Q: What does PBEsol give for Ge3N8SiSn2 (R3m) (+1.5% uniaxial strain along [0001]) (remark: without LO-TO splitting)?
A: The highest Γ-point phonon frequency is 862 cm-1.

Task: estimate the CAM-B3LYP result for CdCu2GeS2Se2 (Fmm2) (remark: without LO-TO splitting).
Answer: highest Γ-point phonon frequency 367 cm-1

Q: What does r2SCAN+D3(BJ) give for SrClI (P4/nmm) (remark: without LO-TO splitting)?
A: The highest Γ-point phonon frequency is 219 cm-1.

Q: What does PET-MAD-S 1.6 (machine-learned potential) give for As4Ga5P (I-4m2) (+1.6% biaxial strain in the (001) plane, other dimensions held) (remark: without LO-TO splitting)?
A: The highest Γ-point phonon frequency is 337 cm-1.

Q: What does r2SCAN give for Tl3VO4 (Imm2) (-1.5% uniaxial strain along [100]) (remark: without LO-TO splitting)?
A: The highest Γ-point phonon frequency is 835 cm-1.

Task: estimate the PBEsol result for BeMg3S2SeTe (Cm) (-0.8% uniaxial strain along [010]) (remark: without LO-TO splitting).
Answer: highest Γ-point phonon frequency 498 cm-1

Q: What does MACE-MPA-0 (machine-learned potential) give for LaBiScAlO6 (R3) (remark: without LO-TO splitting)?
A: The highest Γ-point phonon frequency is 665 cm-1.

Task: estimate the r2SCAN+rVV10 result for As2Ge2Te5 (P-3m1) (-2.25% uniaxial strain along [11-20]) (remark: without LO-TO splitting).
Answer: highest Γ-point phonon frequency 198 cm-1